{"compound": "monoclinic BNaO3Rb2", "space_group": "C2", "method": "r2SCAN", "volume [Å³ per atom]": 17.0}
{"compound": "Sc2GaBi", "space_group": "Cmcm", "method": "r2SCAN", "volume [Å³ per atom]": 23.6}
{"compound": "trigonal Cu2InO4Sc", "space_group": "P-3m1", "method": "r2SCAN + SOC", "magnitude of the valence-band spin splitting [meV]": 0.00, "valence-band linear Rashba/Dresselhaus spin-splitting coefficient [eV Å]": 0.00, "conduction-band spin splitting [meV]": 0.00, "spin-splitting coefficient αCB [eV Å]": 0.00}
{"compound": "tetragonal Ag2BiLaO2Se2", "space_group": "P4mm", "method": "r2SCAN", "CBM effective mass [m_0]": 0.21}
{"compound": "monoclinic Li3Se6UY2", "space_group": "C2/m", "method": "r2SCAN", "volume [Å³ per atom]": 23.8}
{"compound": "tetragonal AsCrO4", "space_group": "I4_1md", "method": "r2SCAN+U", "CBM effective mass [m_0]": 0.48}
{"compound": "trigonal GeILa", "space_group": "P-3m1", "method": "r2SCAN+rVV10", "absorption cross section per unit volume of a small sphere in water from 400 to 700 nm [μm²/μm³]": 22, "absorption cross section per unit volume of a small sphere in water from 700 to 1350 nm [μm²/μm³]": 7.5}
{"compound": "orthorhombic GaRhSc", "space_group": "Pnma", "method": "r2SCAN", "average QTAIM atomic volume of Sc [Å³]": 11.4, "average QTAIM atomic volume of Rh [Å³]": 22.8, "average QTAIM atomic volume of Ga [Å³]": 16.6}